Computed values

According to DFT-r2SCAN, BaPt<sub>5</sub>Au<sub>7</sub> (Imm2, orthorhombic) has an average volume of barium atoms by Bader partitioning of 22.2 Å3, an average volume of platinum atoms by Bader partitioning of 17.7 Å3 and an average volume of gold atoms by Bader partitioning of 18.8 Å3.
At the DFT-r2SCAN level, Sr<sub>3</sub>Au<sub>8</sub> (Immm, orthorhombic) shows an average volume of strontium atoms by Bader partitioning of 18.8 Å3 and an average volume of gold atoms by Bader partitioning of 26.3 Å3.
At the r2SCAN+U level, BaFe<sub>4</sub>InO<sub>7</sub> (P2<sub>1</sub>, monoclinic) shows an average volume of barium atoms by Bader partitioning of 23.9 Å3, an average volume of iron atoms by Bader partitioning of 10.7 Å3, an average volume of indium atoms by Bader partitioning of 11.8 Å3 and an average volume of oxygen atoms by Bader partitioning of 13.7 Å3.
At the DFT-r2SCAN level, La4AuGeN (Cmcm) shows an average volume of lanthanum atoms by Bader partitioning of 24.6 Å3, an average volume of gold atoms by Bader partitioning of 40.6 Å3, an average volume of germanium atoms by Bader partitioning of 39.6 Å3 and an average volume of nitrogen atoms by Bader partitioning of 15.0 Å3.
At the DFT-r2SCAN level, AgMo2SbO8 (I-4) shows an average volume of silver atoms by Bader partitioning of 16.3 Å3, an average volume of molybdenum atoms by Bader partitioning of 9.8 Å3, an average volume of antimony atoms by Bader partitioning of 14.8 Å3 and an average volume of oxygen atoms by Bader partitioning of 13.1 Å3.
According to r2SCAN+rVV10, Tl3TiBr7 (Cm) has an average volume of thallium atoms by Bader partitioning of 32.1 Å3, an average volume of titanium atoms by Bader partitioning of 9.3 Å3 and an average volume of bromine atoms by Bader partitioning of 36.4 Å3.
At the DFT-r2SCAN level, Yb2(SeO4)3 (P21/c) shows an average volume of ytterbium atoms by Bader partitioning of 12.5 Å3, an average volume of selenium atoms by Bader partitioning of 8.2 Å3 and an average volume of oxygen atoms by Bader partitioning of 18.1 Å3.
According to r2SCAN+rVV10, Rb<sub>4</sub>Ce<sub>3</sub>BiS<sub>8</sub> (R-3m, rhombohedral) has an average volume of rubidium atoms by Bader partitioning of 28.0 Å3, an average volume of cerium atoms by Bader partitioning of 20.7 Å3, an average volume of bismuth atoms by Bader partitioning of 22.7 Å3 and an average volume of sulfur atoms by Bader partitioning of 34.0 Å3.
At the DFT-r2SCAN level, RaSrLaBiO<sub>6</sub> (P-1, triclinic) shows an average volume of radium atoms by Bader partitioning of 26.4 Å3, an average volume of strontium atoms by Bader partitioning of 18.5 Å3, an average volume of lanthanum atoms by Bader partitioning of 18.0 Å3, an average volume of bismuth atoms by Bader partitioning of 12.5 Å3 and an average volume of oxygen atoms by Bader partitioning of 15.5 Å3.
At the r2SCAN+rVV10 level, Ba<sub>2</sub>YSe<sub>3</sub> (P-3m1, trigonal) shows an average volume of barium atoms by Bader partitioning of 27.7 Å3, an average volume of yttrium atoms by Bader partitioning of 17.1 Å3 and an average volume of selenium atoms by Bader partitioning of 37.6 Å3.
According to DFT-r2SCAN, Rh2PdZn4 (I4/mmm) has an average volume of rhodium atoms by Bader partitioning of 17.9 Å3, an average volume of palladium atoms by Bader partitioning of 17.1 Å3 and an average volume of zinc atoms by Bader partitioning of 12.8 Å3.
At the DFT-r2SCAN level, Sr<sub>5</sub>Ge<sub>4</sub> (C2/m, monoclinic) shows an average volume of strontium atoms by Bader partitioning of 22.5 Å3 and an average volume of germanium atoms by Bader partitioning of 40.3 Å3.
According to DFT-r2SCAN, Zr<sub>2</sub>AgGa<sub>2</sub> (C2/m, monoclinic) has an average volume of zirconium atoms by Bader partitioning of 16.7 Å3, an average volume of silver atoms by Bader partitioning of 20.7 Å3 and an average volume of gallium atoms by Bader partitioning of 19.9 Å3.
At the DFT-r2SCAN level, Zr<sub>2</sub>Ti<sub>5</sub>Co<sub>2</sub>Rh (P4/mbm, tetragonal) shows an average volume of zirconium atoms by Bader partitioning of 18.8 Å3, an average volume of titanium atoms by Bader partitioning of 12.1 Å3, an average volume of cobalt atoms by Bader partitioning of 20.0 Å3 and an average volume of rhodium atoms by Bader partitioning of 25.3 Å3.
At the DFT-r2SCAN level, Hf<sub>2</sub>Al<sub>3</sub>C<sub>4</sub> (P6<sub>3</sub>/mmc, hexagonal) shows an average volume of hafnium atoms by Bader partitioning of 11.5 Å3, an average volume of aluminum atoms by Bader partitioning of 4.1 Å3 and an average volume of carbon atoms by Bader partitioning of 17.5 Å3.
At the DFT-r2SCAN level, Gd<sub>4</sub>Cu<sub>2</sub>O (I4/mmm, tetragonal) shows an average volume of gadolinium atoms by Bader partitioning of 20.9 Å3, an average volume of copper atoms by Bader partitioning of 29.8 Å3 and an average volume of oxygen atoms by Bader partitioning of 12.2 Å3.